Calculated properties

Compound & Space group & System & Method & Average outward movement of the atoms coordinating the defect site [Å] & Maximum host-atom displacement Δr$_{max}$ [Å] \\
\hline
PtCuNi & F$\bar{4}$3m & neutral Cu vacancy defect (v$_{\mathrm{Cu}}$), 24-atom cell & PBEsol & -0.234 & 0.663 \\
tetragonal scheelite bismuth vanadate & - & neutral O vacancy defect (Va$_{\mathrm{O}}$), 24-atom cell & PBEsol & 0.834 & 0.848 \\
PtCuAl$_3$ & P3m1 & neutral Cu-on-Al antisite (Cu$_{\mathrm{Al}}$) (next to 6 Al, 3 Cu and 2 Pt), 30-atom cell & PBEsol & -0.031 & 0.123 \\
HfTi$_2$N$_3$ & I4/mmm & neutral N vacancy defect (v$_{\mathrm{N}}$) (next to 4 Hf and 2 Ti), 30-atom cell & r²SCAN & 0.024 & 0.034 \\
TaWN$_2$ & Imm2 & neutral Ta vacancy defect (v$_{\mathrm{Ta}}$), 32-atom cell & PBEsol & 0.049 & 0.087 \\
zirconium titanate (ZrTiO$_4$) & Pc & neutral O vacancy defect (v$_{\mathrm{O}}$) (site 3 of 4), 24-atom cell & r²SCAN & 0.017 & 0.201 \\
Cs$_5$AgSe$_3$ & P31m & neutral Cs vacancy defect (v$_{\mathrm{Cs}}$) (3-fold site), 27-atom cell & PBE & 0.303 & 0.323 \\
La1 Rb1 S2 & R-3m, No. 166 & Va_{S}^{0} center, -2% biaxial strain in the (0001) plane, 28-atom supercell & PBE & 0.099 & 0.099 \\
Ti4BNS2 & P-3m1 & neutral B vacancy, 32-atom cell & PBEsol & 0.038 & 0.038 \\
Cu2Sb-type manganese aluminum germanide & P4/nmm & neutral Mn-on-Al antisite (Mn$_{\mathrm{Al}}$), 24-atom cell & PBEsol & -0.025 & 0.087 \\
Cs2Ge2Br3I3 & Cm & neutral Br vacancy (next to 1 Ge), 30-atom cell & PBEsol & 0.392 & 0.397 \\
Pt2SSe3 & P3m1 & neutral Se vacancy (site 2 of 3), 24-atom cell & PBE+D3(BJ) & -0.002 & 0.055 \\
Ba$_2$Ta$_2$O$_7$ & Imma & neutral Ba vacancy defect (v$_{\mathrm{Ba}}$) (4-fold site), 44-atom cell & PBE & 0.073 & 0.187 \\
In$_2$GaP$_2$Sb & P3m1 & neutral P vacancy defect (v$_{\mathrm{P}}$) (site 4 of 4), 36-atom cell & PBEsol & -0.070 & 0.843 \\
HfSnO$_4$ & Cmmm & neutral O vacancy defect (v$_{\mathrm{O}}$) (next to 2 Hf and 1 Sn), under +3% of biaxial strain in the (001) plane ({001} on the underlying tetragonal axes), 24-atom cell & PBEsol & -0.143 & 0.702 \\
LaCo$_2$B$_2$ & I4/mmm & neutral Co vacancy defect (v$_{\mathrm{Co}}$), 25-atom cell & PBEsol & -0.239 & 0.308 \\